Calculated properties

| compound | space group | theory | remark | mixing energy relative to Mg₄CuSe₅ and Ca₄CuSe₅ in the Immm structure [meV atom⁻¹] |
|---|---|---|---|---|
| CaMg3CuSe5 | Imm2 | PET-MAD-S 1.6 (machine-learned potential) | doubtful: the cell and its end members may not have kept one structure | 11.38 |
| CuMg₂Ca₂Se₅ | Imm2 | hybrid DFT (HSE06) | doubtful: it includes the strain energy of another functional's geometry | 30.34 |